| compound | symmetry | method | result |
|---|---|---|---|
| RaTeF | C2/m, No. 12 | r2SCAN+rVV10 | average atomic basin volume of radium from Bader analysis 29.5 Å3; average atomic basin volume of tellurium from Bader analysis 43.9 Å3; average atomic basin volume of fluorine from Bader analysis 15.2 Å3 |
| SrMgO2 | Pnma | r2SCAN meta-GGA | average atomic basin volume of strontium from Bader analysis 16.1 Å3; average atomic basin volume of magnesium from Bader analysis 5.1 Å3; average atomic basin volume of oxygen from Bader analysis 17.0 Å3 |